{"formula": "La₂Ir₃CuTl₄", "sg": "P-4m2", "xc": "DFT-LDA", "remark": "doubtful: it includes the strain energy of another functional's geometry", "formation energy [eV per atom]": -0.1}